Calculated properties

Task: estimate the PET-MAD-S 1.6 (machine-learned potential) result for Ag₂CuAl₃ (P3m1, #156) (remark: without LO-TO splitting).
Answer: highest optical phonon frequency at Γ 343 cm-1

Task: estimate the LDA result for zinc oxide (P3m1, #156).
Answer: computed direct gap E_g,dir 0.629 eV
In the lab, ZnO (P63mc) shows a band gap of 3.2 eV (300 K).

Task: estimate the PBEsol result for Ti₅W (P4/mmm, #123).
Answer: density of states N(E) averaged over approximately E_F ± 0.2 eV 1.968 states/eV per atom, free-carrier plasma energy averaged over all directions 5.324 eV, ħω_p,ab 6.029 eV, Drude plasma energy ħω_p along the c axis 3.514 eV, (ρλ)_avg over directions 5.293 10⁻¹⁶ Ω m² and resistivity–mean free path product in the basal plane 4.115 10⁻¹⁶ Ω m²

Q: What does TM give for MgCd₄S₂Se₃ (R3m, #160)?
A: The average electron effective mass is 0.13 m₀.